Computed values

With r²SCAN, we obtain for an O vacancy with added F near the interface of Al2O3 on Al0.25Ga0.75N(0001) (interface 1, Al0.25Ga0.75N (0001) (Ga face)/amorphous Al2O3, d = 0.8 Å into the Al2O3) (remark: one site in one model; a nearby site is lower; a lower state of another sort isn't counted; a lower structure may be missing; not checked against measurements) a binding energy (positive if bound) relative to interstitial F 5.2 Å into the amorphous Al2O3 (Fermi level at the VBM of Al0.25Ga0.75N) of 2.31 eV and a binding energy (positive if bound) relative to interstitial F 5.2 Å into the amorphous Al2O3 (Fermi level at mid-gap of Al0.25Ga0.75N) of 2.31 eV. Calculations on an O vacancy with added F near the interface of Al2O3 on GaN(0001) (interface 1, GaN (0001) (Ga face)/amorphous Al2O3, d = 0.8 Å into the Al2O3) with r²SCAN (remark: one site in one model; a lower structure may be missing; not checked against measurements) yield a binding energy (positive if bound) relative to interstitial F 5.2 Å into the amorphous Al2O3 (Fermi level at the VBM of GaN) of 2.18 eV and a binding energy (positive if bound) relative to interstitial F 5.2 Å into the amorphous Al2O3 (Fermi level at mid-gap of GaN) of 2.18 eV. Calculations on an O vacancy with added F near the interface of amorphous Al2O3 on β-Ga2O3(-201) (depth in a-Al2O3 = 1.1 Å, relative to interface 1) with r²SCAN (remark: one site in one model; a lower structure may be missing; not checked against measurements) yield a binding energy (positive if bound) relative to interstitial F 5.2 Å into the amorphous Al2O3 (Fermi level at the VBM of β-Ga2O3) of 2.61 eV and a binding energy (positive if bound) relative to interstitial F 5.2 Å into the amorphous Al2O3 (Fermi level at mid-gap of β-Ga2O3) of 3.86 eV. Calculations on a complex of one oxygen vacancy and one added fluorine atom near the boundary between an amorphous Al2O3 film and bixbyite-phase In2O3(001) (depth in a-Al2O3 = 1.9 Å, relative to interface 1) with HSE (remark: one site in one model; includes a wider rearrangement of the stack; a lower structure may be missing; not checked against measurements) yield a binding energy (positive if bound) relative to interstitial F 5.2 Å into the amorphous Al2O3 (Fermi level at the VBM of bixbyite In2O3) of -0.30 eV, a binding energy (positive if bound) relative to interstitial F 5.2 Å into the amorphous Al2O3 (Fermi level at mid-gap of bixbyite In2O3) of 1.05 eV and a binding energy (positive if bound) relative to interstitial F 5.2 Å into the amorphous Al2O3 (Fermi level at the CBM of bixbyite In2O3) of 1.05 eV.